Calculated properties

According to r2SCAN+rVV10, monoclinic Nb$_2$SnReSe$_8$ [#8] (remark: doubtful: it includes the strain energy of another functional's geometry) has an energy of mixing from Nb3ReSe8 and Sn3ReSe8 in the Cm structure of 36.16 meV/atom.
According to rev-vdW-DF2, NbSn2ReSe8 [Cm] (remark: doubtful: the cell and its end members may not have kept one structure) has an energy of mixing from Nb3ReSe8 and Sn3ReSe8 in the Cm structure of 70.10 meV/atom.